Simulation summary

We ran r2SCAN+rVV10 on Cs4IrSbSn8 (space group I4mm, No. 107) and found that its cell volume per atom is 44 Å3/atom.

When CaZr2N3 (space group I4/mmm) is calculated with DFT-PBEsol, the calculated energy band gap is 0.0 eV.

We ran r2SCAN+rVV10 on Ag2GeS4Sr (space group I222, No. 23) (elements: metals) and found that its lowest antisite pair formation energy is 0.90 eV.

When CaCdMgP2(11-20) surface (space group P3m1, No. 156) is calculated with DFT (r2SCAN), the surface energy per unit area is 0.9 J/m2.

When CsSb2V2 (space group C2/m, No. 12) is calculated with DFT (r2SCAN), the largest site-resolved magnetic moment is 1.47 μB, the saturation magnetisation μ_0M_s is 0.00 T, the magnitude of the spin polarisation P at the Fermi energy is 0.00 % and the energy of the lowest non-ferromagnetic order relative to the ferromagnetic state is -29 meV per magnetic atom.

We ran r2SCANh on CrIn28Mg3N32 (space group P3m1, No. 156) and found that its net spin moment is 0.0 μB/atom.

When Br2C16Ca3 (space group R-3m, No. 166) is calculated with r2SCAN+rVV10, the shear modulus is 79 GPa and the elastic modulus (E) is 193 GPa.

We ran r2SCAN+D4 on LiPt4Te4 (space group P-3m1) and found that its shear modulus is 25 GPa and its elastic modulus (E) is 66 GPa.

We ran DFT-PBEsol on Ti4GeN3 (space group R-3m) and found that its cell volume per atom is 11 Å3/atom.

When As2BaMgPb (space group R-3m, No. 166) is calculated with rev-vdW-DF2, the E_form is -0.8 eV/atom.

When B24Co35PtY12 (space group Cmmm, No. 65) is calculated with DFT (r2SCAN), the calculated energy band gap is 0.0 eV.

When NaCl-type CdS is calculated with DFT-PBEsol, the E_form is -0.6 eV/atom. When CdS (α, wurtzite, P63mc) is measured, the formation enthalpy is -34.5 kcal/mol (298 K).

When CaGeN2 (space group R-3m, No. 166) is calculated with hybrid DFT (HSE06), the cell volume per atom is 11 Å3/atom.

We ran RPBE on the (11-22) surface of Mn5Si3B (space group P63/mcm) (slab: large) and found that its RPBE adsorption energy of C is 1.85 eV.

When 2H-Se2W (space group P63/mmc, No. 194) is calculated with r2SCAN+rVV10, the energy cost of exfoliation per unit area (ΔE_exf) is 23.2 meV/Å².

When GeO8Zr3 (space group Fmm2, No. 42) is calculated with DFT (r2SCAN), the crystal density is 5.89 g/cm^3, the ΔE vs. competing phases is 85 meV/atom and the atomization energy per atom is 6.83 eV/atom.